Calculated properties

At the RPA+ on HSE06's orbitals level, migration of the silver interstitial in wurtzite zinc oxide (singly positive) (remark: this method missed its lab check) shows a migration energy barrier E_m within the (0 0 1) plane of 0.47 eV.

According to hybrid DFT (HSE06), migration of the zinc interstitial in β-gallium oxide (doubly positive) (remark: this method missed its lab check) has an activation energy for migration along [0 1 0] of 0.66 eV.

According to HSE06 on a learned potential's paths, magnesium vacancy migration in ilmenite-type magnesium metagermanate (ion charge: 2, path: the easiest) has a migration barrier E_m of 1.20 eV.

According to hybrid DFT (HSE06), migration of the bromine interstitial in ordered zinc-blende Si0.5Ge0.5 (singly negative) (remark: not checked against measurements) has an energy barrier for migration in three dimensions of 1.40 eV.

At the hybrid DFT (HSE06) level, migration of the zinc interstitial in monoclinic zirconia (net charge 0) (remark: this method missed its lab check) shows an energy barrier E_mig for migration at least along [0 1 0] of 2.72 eV.

At the RPA+ on HSE06's orbitals level, Fe migration by the interstitial mechanism in SiO2 (α-quartz, charge +1, unpaired electrons: 3) (remark: this method missed its lab check) shows an activation energy for migration along [0 0 1] of 0.16 eV.

At the RPA+ on r2SCAN's orbitals level, migration of the gallium interstitial in wurtzite aluminum nitride (triply positive) (remark: this method missed its lab check) shows a migration energy barrier E_m within the (0 0 1) plane of 1.55 eV.

At the RPA+ on HSE06's orbitals level, migration of the gallium interstitial in zinc-blende ZnSe (triply positive) (remark: this method missed its lab check) shows an energy barrier for migration in three dimensions of 2.00 eV.